DFT results

When SrCdO2 (P4/mmm) is calculated with HSE06 (remark: doubtful: it includes the strain energy of another functional's geometry), the E<sub>form</sub> is -1.73 eV/atom. We ran PBEsol on molybdenum nickel germanide (MoNiGe<sub>2</sub>) (P4mm, #99) and found that its elastic tensor component C<sub>44</sub> is -10.19 GPa, its Drude plasma energy ħω_p averaged over directions is 4.707 eV, its Drude plasma frequency for light polarized in the basal plane is 5.493 eV, its c-axis unscreened plasma energy is 2.475 eV, its bulk resistivity × MFP, directional mean is 10.24 10⁻¹⁶ Ω m² and its ρ<sub>0λ</sub> within the basal plane is 7.701 10⁻¹⁶ Ω m². We ran PBEsol on gallium niobium oxide (GaNbO<sub>4</sub>) (P2<sub>1</sub>2<sub>1</sub>2, #18) and found that its electron band mass is 1.03 mₑ. We ran r2SCAN+D3(BJ) on As<sub>4</sub>Se<sub>3</sub> (R-3m, #166) (pressure: 1.5 GPa) and found that its volume is 21.9 Å³/atom. We ran PBEsol on AgGaSe2O8 (C2/m) and found that its E<sub>form</sub> is -0.85 eV/atom. We ran PBEsol on rhombohedral BaTiO<sub>3</sub> (uniaxially strained by +2.25% along [11-20], zero transverse strain) and found that its E(ε) − E(0) is 4.980 meV per atom and its uniaxial stress σ (positive in tension) is 5.386 GPa. We ran r2SCAN0 on ZrHf<sub>2</sub>SSe<sub>5</sub> (P3m1, #156) (uniaxially strained by -1.5% along [11-20]) and found that its calculated lowest direct bandgap is 2.416 eV. When magnesium nickel phosphide (MgNiP) (P6<sub>3</sub>/mmc, #194) is calculated with PBEsol, the B<sub>0</sub> is 105 GPa. We ran LDA on HfSTe (P3m1, #156) and found that its electronic density of states near the Fermi level (within about 0.2 eV) is 0.278 states/eV per atom. We ran rev-vdW-DF2 on Cd<sub>6</sub>Zn<sub>2</sub>SSe<sub>7</sub> (P3m1, #156) and found that its electron band mass is 0.05 mₑ. When Sc<sub>2</sub>SiSe (R-3m, #166) is calculated with r2SCAN, the resistivity ρ at 300 K is 22.5 uOhm cm. When RbNa2TaSe4 (I-42m) (at 4 GPa) is calculated with r2SCAN, the ΔV/V<sub>0</sub> is -14.02 %. When barium lead hafnium oxide (BaPbHf<sub>2</sub>O<sub>6</sub>) (Cm, #8) is calculated with r2SCAN, the frequency of the highest optical mode at Γ in the computed cell is 633.7 cm-1. We ran PET-MAD-S 1.6 (machine-learned potential) on MgCu<sub>2</sub>SiSeTe<sub>3</sub> (Cm, #8) ((001) in-plane biaxial strain of +0.75%) and found that its volume is 26.4 Å³/atom. When Rb<sub>2</sub>SeI<sub>4</sub> (I4/mmm, #139) (fixed K<sub>2</sub>SeI<sub>4</sub> cell) is calculated with PBEsol, the static ε<sub>r</sub> is 7.9. We ran HSE06 on strontium gold bismuth antimonide (Sr<sub>4</sub>Au<sub>4</sub>Bi<sub>3</sub>Sb) (P-43m, #215) (remark: doubtful) and found that its electronic density of states near the Fermi level (within about 0.4 eV) is 0.065 states/eV per atom.